Formula & Symmetry & Theory & Calculated smallest same-k valence-to-conduction gap with SOC [eV] \\
\hline
rhombohedral Tl(NO$_{3}$)$_{3}$·3H$_{2}$O & R$\bar{3}$ & r2SCAN+rVV10 & 2.91 \\
orthorhombic Rb$_{2}$PtPo$_{2}$ & Immm & r2SCAN+rVV10 & 0.96 \\
RbLi2PbF5 & P4/mmm, #123 & DFT (r2SCAN) & 4.71 \\
orthorhombic BaMgTaN$_{3}$ & Cmcm & DFT (r2SCAN) & 2.17 \\
trigonal SrBiNbO$_{6}$ & P$\bar{3}$1c & DFT (r2SCAN) & 2.21 \\
orthorhombic KPtPaS$_{3}$ & Cmcm & DFT (r2SCAN) & 0.60 \\
triclinic AgHg$_{2}$I$_{5}$ & P1 & r2SCAN+rVV10 & 1.59 \\
monoclinic C$_{12}$H$_{12}$O$_{6}$P$_{2}$Pb & C2/c & r2SCAN+rVV10 & 4.58 \\